First-principles data

Task: estimate the PBEsol result for AgCuLa2Cd2P4 [#8].
Answer: volume 21.0 Å³ per atom

Task: estimate the mBEEF result for RbLi2Sb [R-3m].
Answer: energy of formation -0.66 eV per atom